crystal, theory, remark, highest-frequency Γ mode without LO–TO splitting [cm-1]
matlockite-type BiOCl, r2SCANh, without LO-TO splitting, 498